Formula & System & Functional & Remark & Average length of the bonds undergoing the stretching vibration [angstrom] & Cartesian spring constant between the bonded atoms along the internuclear axis [eV/Å²] & Proportion of the band due to the named motion [%] \\
\hline
hydroxylated (101) face of α-cristobalite SiO$_2$ with 4.9 OH nm⁻² present as single silanols & band of the Si-O stretch of O bonded to Hf and Si (mixed with the symmetric N-C stretch of CH3 bonded to N; the lower in wavenumber of 2 such; one mode per cell) at the reacting site after the step Hf-O-H* + SiH(NMe2)3 → Hf-O-SiH(NMe2)2* + HNMe2 (earlier: HfCl4 binds at O-H and loses Cl as HCl, then H2O replaces the grafted group's Cl with OH, releasing HCl (three times)), in-plane cell area of 1.6 nm² & r2SCAN+rVV10 & the product may have lower forms & 1.622 & 27.0 & 55 \\